When Ba2AlUS6 (space group Fm-3m) is calculated with r²SCAN, the electric field gradient Vzz at Ba is 0.00 ×10²¹ V/m², the electric field gradient Vzz at Al is 0.00 ×10²¹ V/m², the electric field gradient Vzz at S is 2.70 ×10²¹ V/m², the S quadrupolar asymmetry parameter ηQ is 0.00, the absolute value of eQV_zz/h at the sulfur nucleus is 4.52 MHz and the highest S NQR frequency is 2.26 MHz.